DD-PBE0 predicts that interstitial O in non-crystalline InGaZnO4 (at a site where it rests at charge 0 as a peroxide ion, with O bonded to Ga at 1.85 Å, In at 2.28 Å, In at 2.29 Å, and O bonded to Zn at 1.96 Å, In at 2.22 Å) (remark: a learned potential made the glass; not checked against measurements, and a related check on crystals missed; a single hole may be bound too weakly; one site in one model) has a (0/-) acceptor level below the conduction band of 0.95 eV, a (-/2-) double acceptor level below the conduction band of 1.89 eV, a (0/-) acceptor level above the valence band of 2.47 eV and a (-/2-) double acceptor level above the valence band of 1.53 eV.
dielectric-dependent range-separated hybrid r2SCAN gives Ga_B defect in a freestanding h-BN monolayer (remark: the conduction band edge is a weakly bound state; such values missed their lab check) a (0/-) acceptor level below the conduction band of 2.12 eV.